Simulation summary

| Formula | Space group | Method | Result |
|---|---|---|---|
| monoclinic NaFeMo2O8 | C2/c, No. 15 | r2SCAN+U shifted to the HSE06 gap | refractive index at long wavelengths 1.98; electronic permittivity 3.94; refractive index at 589 nm 2.05; birefringence at long wavelengths 0.010; birefringence at 589 nm 0.008; Abbe number 20 |
| monoclinic Ag2Cr2PS6 | C2/m, No. 12 | r2SCAN shifted to the HSE06 gap | refractive index at long wavelengths 3.17; electronic permittivity 10.0; refractive index at 589 nm 3.52; birefringence at long wavelengths 0.343; birefringence at 589 nm 0.758; onset of direct absorption at 1 per μm 1.16 eV |
| tetragonal FeAuI4 | I-4, No. 82 | r2SCAN+U+rVV10 shifted to the HSE06 gap | refractive index at long wavelengths 2.53; electronic permittivity 6.39; refractive index at 589 nm 4.05; birefringence at long wavelengths 0.080; birefringence at 589 nm 0.899; onset of direct absorption at 1 per μm 1.88 eV |
| hexagonal Rb6MgO4 | P6_3mc, No. 186 | r2SCAN shifted to the HSE06 gap | refractive index at long wavelengths 1.77; electronic permittivity 3.14; refractive index at 589 nm 1.83; birefringence at long wavelengths 0.019; birefringence at 589 nm 0.025; onset of direct absorption at 1 per μm 3.01 eV |
| triclinic C6H3CsN2O6 | P-1, No. 2 | r2SCAN+rVV10 shifted to the HSE06 gap | refractive index at long wavelengths 2.00; electronic permittivity 4.02; refractive index at 589 nm 2.28; birefringence at long wavelengths 0.913; birefringence at 589 nm 1.441; onset of direct absorption at 1 per μm 2.42 eV |
| monoclinic Na2PbNiO4 | P2/m, No. 10 | r2SCAN+U shifted to the HSE06 gap | refractive index at long wavelengths 2.01; electronic permittivity 4.05; refractive index at 589 nm 2.09; birefringence at long wavelengths 0.189; birefringence at 589 nm 0.218; onset of direct absorption at 1 per μm 3.21 eV |
| rhombohedral Cs3Sm3NpS8 | R-3m, No. 166 | r2SCAN+rVV10 shifted to the HSE06 gap | refractive index at long wavelengths 2.10; electronic permittivity 4.39; refractive index at 589 nm 2.18; birefringence at long wavelengths 0.115; birefringence at 589 nm 0.145; Abbe number 16 |
| trigonal AgNbWO6 | P-31c, No. 163 | r2SCAN shifted to the HSE06 gap | refractive index at long wavelengths 2.34; electronic permittivity 5.50; refractive index at 589 nm 2.49; birefringence at long wavelengths 0.116; birefringence at 589 nm 0.105; Abbe number 11 |